Simulation summary

r²SCAN gives CdTl4P4Se in R3m (under uniaxial strain of +3.6% in the [1-100] direction, other dimensions fixed) an energy relative to the unstrained structure of 9.702 meV per atom and a stress along the uniaxial loading direction (positive for tension) of 3.108 GPa.
HSE gives iridium monosilicide in P2_1/c (biaxially strained by +1.2% in the (001) plane) an energy relative to the unstrained structure of 4.816 meV per atom and an average in-plane normal stress (+ tensile, − compressive) of 4.679 GPa.
PET-OMAD-S (machine-learned potential) gives triberyllium dinitride in P6_3/mmc (biaxially strained by +1.5% in the (0001) plane) an energy relative to the unstrained structure of 5.363 meV per atom and an average in-plane normal stress (+ tensile, − compressive) of 8.228 GPa.
Buckingham (force field) predicts that brookite titanium(IV) oxide (under +1.12% shear between [001] and [010]) has an energy relative to the unstrained structure of 0.657 meV per atom and a shear component of the stress tensor of 1.778 GPa.
SG4 gives cubic perovskite strontium tin oxide (+3% biaxial strain in (111), no Poisson relaxation) an energy relative to the unstrained structure of 24.56 meV per atom and an average in-plane normal stress (+ tensile, − compressive) of 9.443 GPa.
r²SCAN predicts that NbMoCr3C2 in Cm (+1% uniaxial strain along [001]) has an energy relative to the unstrained structure of 0.590 meV per atom and a stress along the uniaxial loading direction (positive for tension) of 1.876 GPa.
GGA-PBEsol gives NaTiSe4 in P21/c (+3% biaxial strain in the (010) plane, other dimensions held) an energy relative to the unstrained structure of 8.473 meV per atom and an average in-plane normal stress (+ tensile, − compressive) of 1.770 GPa.
MACE-MPA-0 (machine-learned potential) predicts that Ag13In3 in Amm2 (uniaxial strain ε = +1% along [100]) has an energy relative to the unstrained structure of 0.180 meV per atom and a stress along the uniaxial loading direction (positive for tension) of 0.316 GPa.